First-principles data

At the BEEF-vdW level, MgZnVO4 (space group Imma) (remark: doubtful: it includes the strain energy of another functional's geometry) shows an alloy formation enthalpy from the Fd-3m parent compounds Mg2VO4 and Zn2VO4 of 0.473 meV atom⁻¹.